Simulation summary

At the HSE06 level, the chlorine–chlorine complex (Cl_Se–Cl_Se) in 2H-tungsten diselenide (2H phase, experimental lattice parameters, charge state 0, D3h symmetry) (remark: the structure may be metastable in r2SCAN) shows a d_avg(Cl–W) for the second of two defect Cl atoms (3 W neighbors) of 2.500 angstrom and an interatomic distance d_Cl–W averaged over 3 W atoms adjacent to one member of the defect's Cl pair of 2.500 angstrom.